* L12 Fe$_3$Pt, Na$_{\mathrm{Fe}}$, site fraction 1/24: HISS (remark: doubtful: the cells may differ in a second way, such as a distortion that only some of them made, so their differences needn't come from the stated change) density of states within about 0.4 eV of the Fermi energy 0.304 states/eV per atom, spin polarisation near the Fermi level -45.27 %, net μ$_{spin}$ per cell 74.83 μB, largest atomic spin magnetic moment 3.441 μB
* BaPdGa (space group P213), (001) surface, 10.2 Å film: r2SCAN+SOC (remark: doubtful: it includes the strain energy of another functional's geometry) E$_{surf}$ 0.74 J/m^2
* orthorhombic HBiSe$_2$O$_6$ (space group Cmc2$_1$, No. 36), isolated sheet, 2-layer: HSE12 (remark: doubtful) CBM depth below vacuum 2.32 eV
* rhombohedral HoTlSe$_2$ (space group R$\bar{3}$m, No. 166): HISS largest atomic spin magnetic moment 4.006 μB